Q: What does r2SCAN meta-GGA give for a Mo-for-Sc substitution in cubic ScAl (Pm-3m, No. 221) (Δμi ≤ 0 and vacancy E_f ≥ 0 as the only bounds on the rich limits, no limits from other compounds) (remark: not checked against measurements)?
A: The solution energy (Sc-rich, Mo from bulk Mo) is 1.74 eV and the solution energy (Al-rich, Mo from bulk Mo) is 0.76 eV.

Q: What does r2SCAN+rVV10 on rescaled r2SCAN geometries give for interstitial Ar in TiAl3 (I4/mmm) (most stable site, Ar takes a site of Al and pushes that atom out, Ar next to 4 Ti and 8 Al, host Al displaced off the lattice sites, Ar taken from Ar gas) (remark: not checked against measurements; the lowest interstitial has a host atom off its site, which may take a high barrier to reach; in the undisturbed crystal it would dissolve less, bind to vacancies much more strongly and perhaps move faster)?
A: The solution energy (without zero-point energy) is 8.29 eV and the solution energy (with zero-point energy from r2SCAN) is 8.32 eV.

Task: estimate the optB86b-vdW on r2SCAN geometries result for Ta at an interstitial site in orthorhombic Mo2C (Pbcn, No. 60) (remark: not checked against measurements; it pushes an atom of Mo off its site).
Answer: solution energy (against bulk Ta) 4.86 eV

Task: estimate the r2SCAN meta-GGA result for an Y-for-Mo substitution in tetragonal MoSi2 (I4/mmm, No. 139) (remark: not checked against measurements; may not be converged with the cell's size).
Answer: solution energy (against bulk Y and bulk Mo) 3.89 eV